DFT results

Q: What does PBEsol + harmonic transition-state theory on rescaled r²SCAN geometries and vibrations give for migration of the H interstitial in orthorhombic ZrSi2 (Cmcm) (along [010], the slowest diffusion direction, tunneling neglected) (remark: not checked against measurements; most of the impurity would be trapped at vacancies, so a measured diffusivity would be lower)?
A: The log10 diffusivity (m²/s, T = 100 °C) is -13.1, the log10 diffusivity (m²/s, T = 400 °C) is -9.8, the log10 diffusivity (m²/s, T = 800 °C) is -8.4, the diffusion Ea (local Arrhenius slope, 400 °C) is 0.54 eV and the log10 of the diffusion pre-exponential factor D0 (m²/s) at 400 °C is -5.8.

Q: What does CCSD(T)//PBE0-D3(BJ) give for the gas-phase reaction Hf(iBu)Cl3 → HfHCl3 + Me2C=CH2 (remark: not checked against measurements)?
A: The reaction enthalpy at 298 K is 120.6 kJ/mol.

Q: What does DFT-PBEsol give for Ru (P63/mmc) (under a constant hydrostatic pressure of 8 GPa, in shear on (0001) along [1-100], other stresses relaxed, stress and strain counted from the hydrostatic state) (remark: not checked against measurements)?
A: The ideal shear strength (first maximum of the true stress) is 19.9 GPa and the engineering shear strain γ at the ideal shear strength is 12.2 %.

Task: estimate the r²SCAN with HSE06 band edges result for the Co(i) defect in wurtzite BeO (P6_3mc) (using elemental reference phases for the atomic chemical potentials) (remark: a lower state may be missing; not checked against measurements).
Answer: formation energy (EF = Eg/2) 8.18 eV and defect charge state q (EF at midgap) 1 e